{"formula": "Tb4O4S3", "sg": "Amm2, no. 38", "xc": "r2SCANh", "density [g/cm³]": 7.05, "energy above competing phases [meV/atom]": 24}
{"formula": "Fe3(P2O7)2", "sg": "P21/c", "xc": "r2SCAN+U", "density [g/cm³]": 3.48, "energy above competing phases [meV/atom]": 22}
{"formula": "CuTiPS5", "sg": "P-1, no. 2", "xc": "DFT-r2SCAN", "density [g/cm³]": 2.85, "energy above competing phases [meV/atom]": -28, "cohesive energy [eV/atom]": 4.13}
{"formula": "Pr2C2H", "sg": "C2/c, no. 15", "xc": "DFT-r2SCAN", "density [g/cm³]": 5.56, "energy above competing phases [meV/atom]": -1, "states at Fermi level [per eV per atom]": 0.29}